Computed values

[PBEsol] 3C-silicon carbide, Al(C) defect, q = +1, spin state 2S = 2 (remark: rough, as its electronic state depends on the k-points): radial distance R of the 3 nearest Si atoms from Al = 2.24 Å, separation between aluminum and its 4th closest neighboring silicon atom = 2.26 Å